DFT results

Q: What does PBE0-D3(BJ)//ωB97X-D3(BJ) give for the gas-phase dissociative ionization e⁻ + GaCl3(NHMe2) → GaCl2(NHMe2) + Cl⁺ + 2 e⁻ (remark: not checked against measurements)?
A: The thermochemical threshold energy at 0 K is 17.44 eV.

Task: estimate the rev-vdW-DF2 result for an Sn atom at an interstitial site inside a suspended 1T-SnSe$_2$ monolayer (remark: depends on the cell's size; the same atoms are lower as another defect; such values missed their lab check).
Answer: transition level above valence band (+1/0) 0.33 eV, transition level below conduction band (+1/0) 0.39 eV and transition level relative to the vacuum level (+1/0) -5.85 eV

Task: estimate the ωB97M-V/C-PCM//B3LYP-D4 result for the aqueous Ge(OH)$_3$-Cl + H2O reaction (Ge-Cl cleavage) (pure water, 3 explicit water molecules added, via the associative pathway) (remark: this method missed its lab check).
Answer: Gibbs energy of the reactant complex relative to the separated reactants (25 °C) 10.7 kJ/mol, Gibbs energy of the first transition state relative to the separated reactants (Ge-O forms, 25 °C) 15.2 kJ/mol, Gibbs energy of the first intermediate relative to the separated reactants (adduct, 25 °C) 1.4 kJ/mol, Gibbs energy of the second intermediate relative to the separated reactants (adduct, 25 °C) 19.7 kJ/mol, Gibbs energy of the third transition state relative to the separated reactants (Ge-Cl breaks, 25 °C) 27.3 kJ/mol and Gibbs energy of the product complex relative to the separated reactants (25 °C) 20.7 kJ/mol

Q: What does DFT (r2SCAN) give for SiGe (F-43m) with Sn replacing 1.56% of the Ge atoms (3.7×10²⁰ cm⁻³) (ordered-alloy model, periodic arrangement of neutral dopant atoms, cell size and shape as in the undoped r2SCAN bulk) (remark: not checked against measurements)?
A: The mean linear lattice strain if the cell were freed is 0.130 %, the linear lattice strain per dopant density is 3.54 Å³ and the calculated change in the band gap from the dopants' lattice strain alone is 0.006 eV.

Q: What does r2SCAN+rVV10 give for the reaction Si-CH3 + H2 → Si-H + CH4 of one molecule with one Si-CH3 bond in organosilicate glass (SiCOH) with one methyl group to three Si (modelled as Si30C10O55H30) (at one 1.84 Å bond picked as typical, with the attacked Si bonded to 3 O and 1 C, and the leaving C to 3 H and 1 Si at angles of 111°, 111° and 111° to the bond) (remark: barely checked against measurements; the glass is a bond-switching model; other bonds change too; probably about 0.2 eV too low, to judge by coupled cluster on molecules)?
A: The transition-state energy (relative to the free gas and the empty glass) is 2.91 eV and the activation barrier (from the molecule's lowest state beside the bond) is 2.97 eV.

Q: What does B3LYP-D4/C-PCM give for the second transition state in the aqueous cleavage of the Si-Si bond of Si(SiH3)2(OH)-SiH3 (a cluster model of silicon) by F⁻ (4 further explicit waters, etchant at 1 mol/L, associative path; at this point: Si-Si breaks and H transfer)?
A: The Si-Si distance (bond to the leaving group) is 3.758 Å and the magnitude of the imaginary frequency is 36 cm-1.

Q: What does r2SCAN on PBEsol geometries give for Sb_W at the 1/2⟨111⟩ screw dislocation in W in Im-3m (b = 1/2⟨111⟩, line direction ⟨111⟩, defect spacing of 8.2 Å along the line) (remark: this method missed its lab check)?
A: The binding energy to the dislocation (positive if they attract) is 1.02 eV.

Q: What does rev-vdW-DF2 give for an atomic Ru adlayer on ruthenium (0001) (1.02 nm² of surface per periodic cell) (remark: lies above a mixture of thinner and denser layers in rev-vdW-DF2)?
A: The work function (9.8 per nm²) is 4.79 eV, the mean Bader charge per adsorbate (9.8 per nm²) is -0.05 e, the work function (11.8 per nm²) is 4.94 eV, the mean Bader charge per adsorbate (11.8 per nm²) is -0.05 e, the work function (13.8 per nm²) is 5.04 eV and the mean Bader charge per adsorbate (13.8 per nm²) is -0.05 e.

Q: What does ωB97M-V//ωB97X-D3(BJ) give for the gas-phase unimolecular decomposition of the SiH$_2$(OH) cation to the SiH$_2$ cation and neutral OH (remark: not checked against measurements)?
A: The dissociation energy at 0 K is 5.99 eV.

Task: estimate the transition-state theory on r2SCAN+rVV10 result for the reaction Mo(PhEt)2 → Mo(PhEt)* + PhEt* (Mo(PhEt)2 = bis(ethylbenzene)molybdenum) at a full inhibitor layer of bis(dimethylamino)dimethylsilane (bound by SiMe2(NMe2)2 → SiC4H12N* + C2H6N*; 1.1 per nm²), less one molecule per cell, on bare TiN(100) (1.78 nm² cell, gas at 10 Pa) (remark: not checked against measurements; a structure isn't fully relaxed; from a constrained structure, not a true saddle; with estimated vibrations).
Answer: log10 of the reaction probability per collision (250 °C) 0.0

Q: What does a collision-limit estimate on r2SCAN-D4//PBE0-D3(BJ) give for the gas-phase reaction AlMe2(OSiH3) → AlMe2 + OSiH3 (remark: not checked against measurements)?
A: The log10 of an upper bound on the high-pressure rate constant in s⁻¹ (200 °C) is -43.0, the log10 of an upper bound on the high-pressure rate constant in s⁻¹ (300 °C) is -32.4 and the log10 of an upper bound on the high-pressure rate constant in s⁻¹ (400 °C) is -25.0.

Task: estimate the ωB97M-V/SMD//B3LYP-D4 result for the intermediate in the aqueous cleavage of the B-F bond of [B(OH)3-F]⁻ by acid hydrolysis with H3O⁺ (3 further explicit waters, etchant at 1 mol/L, dissociative path; at this point: with the bond broken and nothing in its place).
Answer: intrinsic atomic orbital charge on the central B 0.97 e and intrinsic atomic orbital charge on the leaving F -0.59 e

Q: What does scalar-relativistic Hartree-Fock give for a free pair of neutral chromium and rhodium atoms (zero of energy at infinitely separated atoms, lowest electronic state obtained) (remark: not checked against measurements)?
A: The interaction energy (1.2 Å apart) is 42.82 eV, the interaction energy (1.3 Å apart) is 27.45 eV, the interaction energy (1.4 Å apart) is 18.36 eV, the interaction energy (1.5 Å apart) is 12.69 eV, the interaction energy (1.6 Å apart) is 8.973 eV and the interaction energy (1.8 Å apart) is 4.795 eV.

Q: What does LC-ωPBE-D3(BJ)/SMD//B3LYP-D4 with no outer waters give for the aqueous conversion of [Ru(C2O4)(H2O)4] (octahedral, singlet, ligand bound by 2 carboxyl O) to [Ru(C2O4)(H2O)5] (octahedral, singlet, ligand bound by 1 carboxyl O) (balanced by liquid water; ligand, in any protonation state: oxalate) (remark: not checked against measurements)?
A: The standard Gibbs energy change at 25 °C is 37.2 kJ/mol.

Task: estimate the binary-encounter-Bethe (BEB) theory on Hartree-Fock orbitals with an ωB97M-V threshold result for gaseous As(NCO)3 (name: tris(isocyanato)arsine) (remark: not checked against measurements).
Answer: electron-impact ionization rate coefficient (Maxwellian electrons, kT = 2 eV) 1.4e-16 m³/s, electron-impact ionization rate coefficient (Maxwellian electrons, kT = 3 eV) 1.4e-15 m³/s, electron-impact ionization rate coefficient (Maxwellian electrons, kT = 5 eV) 1.2e-14 m³/s and electron-impact ionization rate coefficient (Maxwellian electrons, kT = 10 eV) 7.4e-14 m³/s

Task: estimate the hybrid DFT (HSE06) result for an interstitial silver atom (Ag$_{i}$) in alpha-quartz SiO$_2$.
Answer: distance from the Ag atom to its nearest neighbour, O (charge +2) 2.06 Å, distance from the Ag atom to its nearest neighbour, O (charge +1) 2.23 Å and distance from the Ag atom to its nearest neighbour, Si (charge -1) 2.36 Å

Task: estimate the PBE0-D3(BJ)//ωB97X-D3(BJ) result for dissociative ionization of gaseous InH$_2$F into InHF + H⁺ + 2 e⁻ by electron impact (remark: not checked against measurements).
Answer: thermochemical threshold energy at 0 K 16.43 eV

Q: What does r2SCAN+rVV10 on r2SCAN geometries give for (0001) cleavage of MoP in P-6m2 (WC prototype, cleavage through the 1.59 Å interlayer gap, complementary P and Mo terminations) (remark: not checked against measurements)?
A: The relaxed work of separation (both faces together, in the 1×1 cell) is 6.57 J/m², the rigid work of separation (both faces together, unrelaxed) is 6.99 J/m² and the peak traction (in rigid separation, estimated at r2SCAN's peak opening) is 49.6 GPa.

Q: What does hybrid DFT (HSE06) give for an O vacancy close to the interface of a HfO$_2$/SiO$_2$ gate stack on Si$_{0.5}$Ge$_{0.5}$(001) biaxially strained to match Si (0.1 Å into the amorphous SiO2 from interface 1, the upper (001) face of Si0.5Ge0.5 against SiO2, at a site bonded to 2 Si) (remark: one site in one model; one charge is only metastable; not converged with the cell's size; this method missed its lab check)?
A: The vertical level above valence band of Si0.5Ge0.5 (charge -2 to -1) is 0.47 eV, the relaxation energy after the vertical transition (charge -2 to -1) is 0.47 eV and the mass-weighted displacement ΔQ between the charge states (-1/-2) is 5.4 amu^½ Å.

Q: What does DFT (r2SCAN) give for an O atom (bonded to 2 In, 1 Ga and 1 Zn; 3.19 Å from the defect) at an O vacancy (charge 0; the missing O was bonded to 1 In and 3 Ga; nearest metals Ga at 1.8 Å, Ga at 2.3 Å, Ga at 2.3 Å, In at 2.4 Å and Ga at 3.6 Å) in a-InGaZnO$_4$ (remark: such values missed their lab check; a learned potential made the glass; it may ionize in a larger cell)?
A: The quadrupole coupling C_Q of ¹⁷O is 2.78 MHz and the field-gradient asymmetry η is 0.50.

Q: What does scalar-relativistic r2SCAN give for a free pair of neutral technetium and silver atoms (putative electronic ground state)?
A: The highest occupied orbital energy (2.4 Å apart) is -3.28 eV.

Task: estimate the r2SCAN on r2SCAN+rVV10 geometries result for an unsupported (001) nanosheet comprising 6 cationic layers of orthorhombic Pca21-Hf$_{0.5}$Zr$_{0.5}$O$_2$ ([001] polar axis, Hf and Zr on alternating atomic planes, adsorption of 1 H$_2$O per face plus transfer of 1 H⁺ from the positive to the negative face in each 26 Å² cell) (remark: not checked against measurements).
Answer: surface energy (mean of both faces, relative to the crystal and free H2O at 0 K) 0.72 J/m², energy relative to the bulk monoclinic (P21/c) phase and free H2O at 0 K 252.7 meV per cation and energy of the crystal that it was cut from relative to the bulk monoclinic (P21/c) phase 55.3 meV per cation

Q: What does DFT (r2SCAN) give for LuCu$_4$Al$_8$ in I4/mmm (r2SCAN-optimized geometry)?
A: The ballistic conductance per area (across the (001) plane) is 0.476 ×10¹⁵ S/m², the ballistic conductance per area (across the (100) plane) is 0.418 ×10¹⁵ S/m², the ballistic conductance per area (across the (110) plane) is 0.442 ×10¹⁵ S/m², the ballistic conductance per area (across the (101) plane) is 0.456 ×10¹⁵ S/m² and the ballistic conductance per area (across the (111) plane) is 0.447 ×10¹⁵ S/m².

Q: What does DLPNO-CCSD(T)/CBS//B3LYP-D4 plus ωB97M-V/SMD solvation with no outer waters and a literature proton hydration energy give for the aqueous half-reaction [Sn(C6H4O2)(OH)2(H2O)2] + 2 e⁻ ⇌ [Sn(C6H4O2)(OH)2]²⁻ + 2 H2O (ligand, in any protonation state: catecholate) (remark: the same calculation in ωB97M-V/SMD missed its lab check; the method's mean absolute error on like measurements is 0.29 V)?
A: The standard reduction potential vs SHE is -0.54 V.

Task: estimate the HSE06-D3(BJ)//r2SCAN+rVV10 with a ωB97M-V cluster correction result for the etch step (*Si)GeHCl2 + HF(g) + H2O(g) → *SiH + GeHCl2F(g) + H2O(g) (HF breaking the last Ge-Si back bond, with H2O as the proton's relay) on H-terminated Si(111) (one H per surface Si atom) (computational cell spanning 1.15 nm² in the surface plane) (remark: r2SCAN+rVV10 missed its lab check on barriers).
Answer: activation barrier (from the adsorbed state) 2.34 eV, transition-state energy (relative to the separated reactants) 1.58 eV and reverse barrier (from the adsorbed products) 1.99 eV

Q: What does DD-PBE0 on HSE06 geometries give for the vacancy-vacancy pair (V$_{Ge}$–V$_{Si}$) in zinc-blende Si$_{0.5}$Ge$_{0.5}$ in F-43m (an ordered alloy, charge -2, spin 1, about Cs symmetry, nucleus: Si with 3 Ge at 2.41 to 2.51 Å, 4.33 Å from the atom with the most spin, mean of 2 alike)?
A: The net spin on the atom (in its Voronoi cell) is 0.040 electrons.

Q: What does HSE06-D3(BJ)//r2SCAN+rVV10 give for the reaction H* + H* → H2(g) (recombinative desorption) at two top atoms that surface each other across a trough (Al-H and N-H) on otherwise bare AlN(10-10) (cell cross-section 1.23 nm² parallel to the surface) (remark: r2SCAN+rVV10 missed its lab check on barriers)?
A: The activation barrier is 1.18 eV, the reverse barrier (from the adsorbed products) is 0.03 eV and the overall barrier (largest rise from any state to a later one, desorption included) is 1.47 eV.

Q: What does DFT (LDA) give for a 4-layer stack of WS2 in AbA CaC AcA CbC stacking (sites lettered from the bottom, anions in capitals) (remark: not checked against measurements)?
A: The calculated band gap is 1.00 eV.

Task: estimate the HSE06 ΔSCF result for a Zn atom (bonded to 1 F at 1.96 Å and 3 O at 2.02 to 2.04 Å; bonded to the added F; 2.3 Å into the amorphous InGa3Zn2O8 from the interface) at an O vacancy with added F (charge +1; 0.8 Å into the amorphous InGa3Zn2O8 from the interface) in a stack of amorphous HfO2 on amorphous InGa3Zn2O8 (remark: atoms' shifts narrowly missed their lab check; one small model of the interface; includes a wider rearrangement of the stack).
Answer: core-level Zn 2p binding-energy shift (relative to the mean line inside the amorphous InGa3Zn2O8 without the defect) 0.69 eV

Q: What does scalar-relativistic r2SCAN give for a free pair of neutral vanadium and gold atoms (lowest state found, V(r)/(Z_1Z_2e²/4πε_0r)) (remark: not checked against measurements)?
A: The screening function (0.3 Å apart) is 0.116, the screening function (0.35 Å apart) is 0.0903, the screening function (0.4 Å apart) is 0.0704, the screening function (0.45 Å apart) is 0.0556, the screening function (0.5 Å apart) is 0.0447 and the screening function (0.6 Å apart) is 0.0296.

Task: estimate the ωB97X-D3(BJ) result for gaseous NCl2Br⁻ (doublet, much stretched, anion of: bromodichloroamine).
Answer: shortest N-Cl distance 1.722 Å and N-Br distance 2.744 Å

Q: What does harmonic transition-state theory on RPBE//rev-vdW-DF2 give for the reaction Co(iPr-amd)* → Co(CH3CH(CH2)NC(CH3)NCH(CH3)CH3)* + H* on Co/Si-terminated CoSi(100) (iPr-amd: N,N'-diisopropylacetamidinate)?
A: The log10 of the forward rate constant in s⁻¹ (200 °C) is 2.9, the log10 of the forward rate constant in s⁻¹ (300 °C) is 4.8, the log10 of the forward rate constant in s⁻¹ (400 °C) is 6.1 and the log10 of the backward rate constant in s⁻¹ (300 °C, per site at unit coverages) is 4.7.